Simulation summary

According to DFT-r2SCAN, H interstitial in amorphous In-Ga-Zn-O (In:Ga:Zn = 3:2:1) (remark: a learned potential made the glass; the activation energy is too high, to judge by measurements) has an inter-sample standard deviation of the long-range activation barrier for migration from the deepest site, charge state +1 of 0.15 eV.

At the r2SCAN on r2SCAN+rVV10 geometries level, a Cl atom (bonded to 3 Ir of the surface) of reacted SiCl4 (split into Cl3Si (on Ir) and Cl (on Ir)) on adsorbate-free Ir(111) (coverage 0.98 per nm²) (remark: other products may be lower) shows an initial-state Bader charge of Cl (no core hole) of -0.35 e, a Bader charge of Cl with the core hole (hole charge included) of 0.01 e and a ΔN_Bader of the adsorbate (core-hole state minus ground state, overestimates charge transfer) of 0.67.

According to DFT-r2SCAN, wz-GaN with a cation-site Yb concentration of 4.17% (stress-free, one quasi-random Ga46Yb2N48 cell) (remark: not checked against measurements) has a thickness-extensional coupling factor squared, k_t² of 1.9 %.

According to B2GP-PLYP-D3(BJ)//ωB97X-D3(BJ), the gas-phase DEA channel RhF2(OH) + e⁻ → RhF2⁻ + OH (remark: not checked against measurements) has a 0 K thermochemical threshold energy of -0.63 eV.